Formula	Case	Functional	Surface formation energy [J/m²]
rhombohedral Ni₃S₂	(0001)-oriented surface, 11.7-Å-thick slab	PET-OMat-S (machine-learned potential)	1.14